bulk tetragonal (P42/nmc) Hf0.5Zr0.5O2; r2SCAN+rVV10 (remark: not checked against measurements); volume per cation: 33.19 Å³; energy relative to the bulk monoclinic (P21/c) phase: 94.9 meV per cation
a-In–Ga–Zn–O with cation ratio In:Ga:Zn = 1:3:2, In atom (bonded to 6 O; 3.88 Å from the defect) at an O vacancy holding one H (charge +1; as H on metal; the missing O was bonded to 1 Ga and 3 Zn; nearest metals Ga at 1.7 Å, Zn at 2.1 Å, Zn at 2.1 Å, Zn at 2.3 Å and Ga at 3.0 Å); HSE06 on r2SCAN geometries (remark: such values missed their lab check, which had only other elements; a learned potential made the glass); quadrupole coupling C_Q of ¹¹⁵In: 296 MHz